Compound & Case & Functional & Remark & Result \\
\hline
oxidation of the In–P bond in the InP cluster model In(OH)$_2$(H$_2$O)-PH$_2$ by Br$_2$ in aqueous solution & 3 further explicit waters, etchant at 1 mol/L & ωB97M-V/C-PCM//B3LYP-D4 & this method missed its lab check; includes the metal's uptake of water; the metal may hold too few waters & Gibbs energy change ΔG for forming the prereaction complex from the separated reactants at 25 °C -2.2 kJ/mol; relative Gibbs energy of the post-reaction complex (25 °C, separated reactants as zero) -317.6 kJ/mol \\
amorphous SiO$_2$ surface bearing 4.1 OH groups per nm² & reaction O-[C3H9Si]* + Hf(OiPr)4 → O-Hf(OiPr)3* + [C3H9Si]OiPr (Hf(OiPr)4 = tetraisopropoxohafnium) at a full inhibitor layer of (dimethylamino)trimethylsilane (bound by SiMe3(NMe2) + H* → SiC3H9* + C2H7N; 2.8 per nm²), less one molecule per cell,, 1.45 nm² surface unit cell & ωB97M-V//r2SCAN+rVV10 & not checked against measurements; one patch of a glass that a learned potential made; the slab has a lower form & E(adsorbed products) − E(separated reactants) -1.21 eV; reaction energy from the separated reactants to the separated products -0.75 eV \\
monoclinic P21/c ZrO$_2$ with 6.25% La substitution on the cation sublattice and, on the O sublattice, 1.56% charge-compensating plus 3.12% uncompensated vacancies & zero external stress, random alloy modelled by one Zr$_{30}$La$_2$O$_{61}$ SQS & r2SCAN+rVV10 & not checked against measurements & B$_H$ 147 GPa; VRH shear modulus 84 GPa \\
AlEt3 adsorbed on bare RuAl(110) & molecular adsorption, coverage 1.00 nm⁻² & r2SCAN+rVV10 & - & net charge of the adsorbed species by Bader partitioning 0.23 e; adsorbate-induced work-function shift, Δφ -0.78 eV \\